Simulation summary

## Cd<sub>3</sub>Se<sub>2</sub>Te (Imm2), (0 1 0)-oriented surface, 13.2 Å thick film
HISS results
CBM depth below vacuum: 4.06 eV